Computed values

At the DFT-r2SCAN level, LiN3(100) surface [C2/m] (terminated by N over LiN) shows an energy of filled surface states above the top of the valence band of 0.11 eV and a directionally averaged tensile surface stress of 0.0 N/m.

At the r2SCAN with HSE06 band edges level, the Cl_O defect in K4(H2P2O7)2·H2O [C2/c] (4e site at (0, 0.5, 0.25), most favorable growth conditions for the defect) shows an E_form (E_F at midgap) of 1.28 eV.

At the DFT-HSE06 level, the H_i defect in MgCd2ZnTe4 [I-4] shows a transition level (+/-) above E_v of 1.24 eV and a transition level (+/-) below E_c of 0.91 eV.

At the r2SCAN+U level, a (001)-oriented surface of Rb2VO(P2O7) [P212121] (terminated by O over O and O) shows a surface formation energy of 0.33 J m-2.